mercuric selenide (space group Pmn2₁) was studied in PET-OMAD-S (machine-learned potential), where its formation energy equals -0.13 eV/atom. Experiment gives HgSe (sphalerite, F-43m) a formation enthalpy of -58.6 kJ/mol.

ordered Ga₀.₁₂₅Al₀.₈₇₅As₀.₅Sb₀.₅ (space group R3m) was studied in TM, where its calculated maximum gap around the Fermi energy equals 0.618 eV and its calculated E_LUMO − E_HOMO equals 0.618 eV.